(001)-oriented monoclinic BaUTiO6 surface (P21/c), outermost layer O, subsurface TiO | r²SCAN | outward shift δz of outer O atoms with respect to mid-slab: -0.17 angstrom
(10-14)-oriented rhombohedral BaPt3 surface (R-3m), outermost layer Pt, subsurface BaPt | r²SCAN | outward shift δz of outer Pt atoms with respect to mid-slab: -0.34 angstrom
(110)-oriented orthorhombic BaCrF5 surface (P212121), outermost layer half a plane of F, subsurface half a plane of F and F | r²SCAN+U | outward shift δz of outer F atoms with respect to mid-slab: -0.12 angstrom
(211)-oriented Mo surface, outermost layer Mo, subsurface Mo | r²SCAN | outward shift δz of outer Mo atoms with respect to mid-slab: -0.20 angstrom
Ba2LaTaO6 (P21/c), (010) surface, ending in O over O and Ba2LaTaO2 | r²SCAN | outward shift δz of outer O atoms with respect to mid-slab: -0.53 angstrom
Ba3ZnNb2O9 (P-3m1), (0001) surface, ending in half a plane of Zn over BaO3 | r²SCAN | outward shift δz of outer Zn atoms with respect to mid-slab: -0.64 angstrom
hexagonal NiSe (P63/mmc), (10-11) surface, ending in half a plane of Ni over Se | r²SCAN | outward shift δz of outer Ni atoms with respect to mid-slab: -1.29 angstrom
Sc2MgPd4Al (P4/mmm), (001) surface, ending in half a plane of ScMg over 2 Pd | r²SCAN | outward shift δz of outer Sc atoms with respect to mid-slab: -0.28 angstrom | outward shift δz of outer Mg atoms with respect to mid-slab: -0.15 angstrom
(10-10)-oriented hexagonal YGa2 surface (P6/mmm), outermost layer half a plane of Y, subsurface Ga | r²SCAN | outward shift δz of outer Y atoms with respect to mid-slab: -0.19 angstrom
(100)-oriented orthorhombic TaRh2 surface (Pnma), outermost layer Rh, subsurface Rh and Ta | r²SCAN | outward shift δz of outer Rh atoms with respect to mid-slab: -0.16 angstrom
(10-11)-oriented rhombohedral NaLuS2 surface (R-3m), outermost layer half a plane of Na, subsurface S | r²SCAN | outward shift δz of outer Na atoms with respect to mid-slab: -0.19 angstrom
K2NaMnO4 (Fddd), (001) surface, ending in K over Na | r²SCAN+U | outward shift δz of outer K atoms with respect to mid-slab: -0.32 angstrom